Computed values

| Formula | System | Theory | Remark | Result |
|---|---|---|---|---|
| P21/c ZrO2 with 6.25% of the cations replaced by Gd, charge-balanced by O vacancies at 1.56% site concentration | clamped to the polar phase's (111) plane at +3% biaxial strain, in its own lowest orientation, one quasi-random Zr30Gd2O63 cell | HSE06 on r²SCAN+rVV10 geometries | not checked against measurements; 4f levels left out | computed bandgap energy (counting any defect levels) 5.24 eV |
| wurtzite AlN with La on 8.33% of the cation sites, with the dopants filling whole columns along c | stress-free, Al44La4N48 cell | HSE06 on r²SCAN+rVV10 geometries | this method missed its lab check | computed bandgap energy (counting any defect levels) 4.58 eV |
| polar orthorhombic (space group No. 29) Hf0.5Zr0.5O2 co-substituted with Gd (6.25% of cation sites) and Si (3.12% of cation sites) plus compensating O-site vacancies (1.56% of O sites) | stress-free, one quasi-random Zr15Hf14Gd2SiO63 cell, uniform polarization reversal with oxygen crossing the cation planes, through Pbcm | HSE06 on r²SCAN+rVV10 geometries | 4f levels left out | computed bandgap energy (at the transition state) 5.09 eV |
| tetragonal (P42/nmc) ZrO2 with Ca on 9.38% of the cation sites and compensating vacancies on 4.69% of the O sites | stress-free, one quasi-random Zr29Ca3O61 cell | HSE06 | not checked against measurements; the tetragonal cell is distorted, and is tetragonal only on average | computed bandgap energy (counting any defect levels) 5.65 eV |
| rutile TiO2 with 2 Y for Ti and 1 O vacancy in 8 formula units | lowest arrangement found, (110) film at -2% biaxial strain, space group P1 | DD-PBE0 on r²SCAN+rVV10 geometries | not checked against measurements; for one orientation of the dopants | computed bandgap energy 4.47 eV |
| P21/c ZrO2 with 9.38% of the cations replaced by Be, charge-balanced by O vacancies at 4.69% site concentration | stress-free, one quasi-random Zr29Be3O61 cell | r2SCAN | not checked against measurements | computed bandgap energy (counting any defect levels) 3.97 eV |
| antipolar orthorhombic HfO2 (Pbca) with 6.25% of the cations replaced by Y and 3.12% of the anions by F | stress-free, one quasi-random Hf30Y2O62F2 cell | HSE06 on r²SCAN+rVV10 geometries | not checked against measurements | computed bandgap energy (counting any defect levels) 6.02 eV |
| Ba/Ta co-substituted anatase TiO2 with 1 Ba and 2 Ta on the Ti sublattice per 8 f.u. | lowest arrangement found, stress-free, space group P2 | HSE06 on r²SCAN+rVV10 geometries | not checked against measurements | computed bandgap energy 3.43 eV |
| Pca2₁ ZrO2 with 6.25% Ge on the cation sites | (001) film at -2% biaxial strain, one quasi-random Zr30Ge2O64 cell, lowest unconstrained path found for polarization reversal in 32 formula units | HSE06 on r²SCAN+rVV10 geometries | - | computed bandgap energy (at the transition state) 5.54 eV |
| WZ Zn0.67Mg0.33O (bulk) | ordered alloy with zigzag chains of the rarer cation, stress-free | r²SCAN+rVV10 | not checked against measurements | computed bandgap energy 2.15 eV |
| P21/c ZrO2 with 18.8% of the cations replaced by Bi, charge-balanced by O vacancies at 4.69% site concentration | stress-free, one quasi-random Zr26Bi6O61 cell | HSE06 on r²SCAN+rVV10 geometries | not checked against measurements | computed bandgap energy (counting any defect levels) 3.20 eV |
| the 180° domain wall on (110) in polar orthorhombic (Pca21) Hf0.75Zr0.25O2 | with the tetragonal pattern kept and the polar layers in register, cations ordered with one Zr in each 12-atom cell | HSE06 on r²SCAN+rVV10 geometries | not checked against measurements | computed bandgap energy (of a single domain, on the supercell's k-mesh) 5.83 eV; computed bandgap energy (with the walls, on the supercell's k-mesh) 5.73 eV; valence-band edge shift with respect to the single domain 0.11 eV; ΔE_CBM (vs. single domain) 0.01 eV |
| Ruddlesden-Popper-type Sr3Ti2O7 with zirconium substituting for 2 of the titanium atoms in 2 formula units | lowest arrangement found, stress-free, space group P21 | LDA | not checked against measurements | computed bandgap energy 2.67 eV |
| (Mg, Ta) co-doped layered hexagonal AlN with 16.7% Mg and 8.33% Ta on the cation sites, layers held flat | clamped to the wurtzite phase's (0001) plane at +3% biaxial strain, one quasi-random Al36Mg8Ta4N48 cell | r²SCAN+rVV10 | the same calculation in HSE06 missed its lab check | computed bandgap energy (counting any defect levels) 0.93 eV |
| Yb-substituted polar orthorhombic HfO2 with Yb on 6.25% of cation sites and 1.56% of the O sites vacant to compensate it | stress-free, one quasi-random Hf30Yb2O63 cell | HSE06 | not checked against measurements; 4f levels left out | computed bandgap energy (counting any defect levels) 5.02 eV |
| ZrO2 in the tetragonal P42/nmc structure with La replacing 6.25% of the cations, charge-balanced by vacancies on 1.56% of the O sites | clamped to the polar phase's (111) plane at +2% biaxial strain, in its own lowest orientation, one quasi-random Zr30La2O63 cell | r2SCAN | not checked against measurements; the tetragonal cell is distorted, and is tetragonal only on average | computed bandgap energy (counting any defect levels) 4.38 eV |
| 180° DW on (31-40) in wurtzite-type LiI | an IDB* with a kink every 3½ cells, whose step moves those kinks | r²SCAN+rVV10 | not checked against measurements; small changes of the gap are unreliable | computed bandgap energy (of a single domain, on the supercell's k-mesh) 5.04 eV; computed bandgap energy (with the walls, on the supercell's k-mesh) 5.01 eV; valence-band edge shift with respect to the single domain 0.03 eV; ΔE_CBM (vs. single domain) 0.00 eV |
| polar orthorhombic (Pca21) HfO2 with Ce on 25% of the cation sites | stress-free, one quasi-random Hf24Ce8O64 cell | HSE06 | not checked against measurements | computed bandgap energy (counting any defect levels) 3.88 eV |
| wz-Ga0.75Sc0.25N with a cation-site In concentration of 2.08% | stress-free, one quasi-random Ga35Sc12InN48 cell | r2SCAN | the same calculation in HSE06 missed its lab check | computed bandgap energy (counting any defect levels) 2.75 eV |
| La-substituted polar orthorhombic Hf0.5Zr0.5O2 with La on 6.25% of cation sites and 1.56% of the O sites vacant to compensate it | clamped to the polar phase's (111) plane at 0% biaxial strain, in its own lowest orientation, one quasi-random Hf15Zr15La2O63 cell | r2SCAN | not checked against measurements | computed bandgap energy (counting any defect levels) 3.98 eV |
| Ca-substituted polar orthorhombic HfO2 with Ca on 3.12% of cation sites and 1.56% of the O sites vacant to compensate it | (111) film at -2% biaxial strain, one quasi-random Hf31CaO63 cell, uniform polarization reversal with oxygen crossing the cation planes, through Pbcm | HSE06 on r²SCAN+rVV10 geometries | - | computed bandgap energy (at the transition state) 4.88 eV |
| Pb-substituted polar orthorhombic Hf0.5Zr0.5O2 with Pb on 9.38% of cation sites and 4.69% of the O sites vacant to compensate it | stress-free, one quasi-random Zr15Hf14Pb3O61 cell | HSE06 on r²SCAN+rVV10 geometries | not checked against measurements | computed bandgap energy (counting any defect levels) 4.03 eV |
| rutile cell of 8 TiO2 formula units in which silicon replaces 4 of the titanium atoms | one quasi-random cell, stress-free, space group Cm | HSE06 on r²SCAN+rVV10 geometries | not checked against measurements | computed bandgap energy 3.29 eV |
| polar orthorhombic ZrO2 (space group Pca2₁) | (001) film at -3% biaxial strain, uniform polarization reversal through the tetragonal structure | HSE06 on r²SCAN+rVV10 geometries | - | computed bandgap energy (at the transition state) 5.77 eV |